DFT results

With r2SCAN+rVV10, we obtain for CuTe2 (Pnnm) a states at the Fermi level of 0.50 per eV per atom.